First-principles data

Q: What does r²SCAN ΔSCF on r²SCAN+rVV10 geometries give for a surface Ta atom (bonded to H and 10 Ta, and to P of the adsorbate; 0.1 Å above the adsorbate-free surface's top heavy atom; Ta-Ta 2.86 to 3.31 Å, Ta-adsorbate P 2.61 Å) beside reacted PH3 (split into P (on Ta) and 3 × H (on Ta)) on bare Ta(110) (coverage 0.81 per nm²) (remark: its lab check passed, but had no case like this; other products may be lower)?
A: The Ta 4f7/2 core-level binding energy (CLBE, Fermi-level reference, aligned to one measured peak) is 22.21 eV, the XPS chemical shift of Ta 4f7/2 from the substrate component is 0.64 eV, the Ta 4f7/2 BE shift from the substrate line (initial-state part only) is 0.73 eV and the final-state relaxation term in BE(Ta 4f7/2) − BE(substrate Ta 4f7/2) is -0.09 eV.